Calculated properties

| Crystal | Symmetry | System | Method | Result |
|---|---|---|---|---|
| zincblende TaN | - | - | r2SCAN meta-GGA | N(E) within ~0.2 eV of E_F 0.625 states/eV per atom; average band velocity magnitude at E_F 4.098 10⁵ m/s; E − E(WC-type) 510.0 meV/atom |
| ZrB | Pnma | - | r2SCAN meta-GGA | Debye temperature derived from elastic moduli 663.3 K |
| orthorhombic Co5Ni3 | Cmmm | uniaxial ε_[100] = +2.25%, ε_⊥ = 0 | r2SCAN meta-GGA | net magnetization 1.40 μB per atom |
| trigonal Pd2AuTe6 | P-31m | -1.2% equibiaxial strain in (0001) | r2SCAN meta-GGA | cell length a 7.046 Å; cell length c 5.259 Å; ρ 8.633 g/cm3; mean distance to the closest neighbouring atom 2.730 Å; minimum first-shell coordination distance d_min of Au 2.817 Å; distance from Au to its farthest first-shell neighbor 2.817 Å |